DFT results

## Al3Ga2In3N5P3 (#8)
GGA-PBEsol results
mean atomic volume: 15.6 Å3/atom

## ordered W0.5Mo0.5 (100) (#65), thickness t = 7.9 Å
rev-vdW-DF2 results
remark: doubtful: it includes the strain energy of another functional's geometry
γ_surf: 3.99 J m⁻²

## ScMnNi2P2 (Pmc21)
r²SCAN results
calculated band gap: 0.00 eV

## Nb2O6PbSr (100) (#121), thickness t = 11.5 Å
GGA-PBE results
electronic density of states near the Fermi level (within about 0.2 eV): 0.360 states/eV per atom

## Cd4Mg2Se3Te3 (#156), substitutional Sb impurity at the Cd site (site 2 of 4), on 1 of 12 sublattice sites
GGA-PBEsol results
remark: doubtful: the moment doesn't fit the electron count, so bands are partly filled on this k-mesh
calculated max. energy gap near EF: 0.758 eV
calculated occupied-unoccupied gap: 0.000 eV

## IrO4W (#65), neutral H interstitial, 24-atom host supercell, chemical potentials taken from the elemental phases
GGA-PBE results
remark: doubtful: it includes the strain energy of another functional's geometry
energy of formation: 0.81 eV

## aluminum chloride (AlCl3) (#12), freestanding sheet, 3-layer
HSE06@PBE results
electron affinity χ: 1.99 eV

## Al5In3Ga4As12 (P1)
GGA-PBE results
mean atomic volume: 24.9 Å3/atom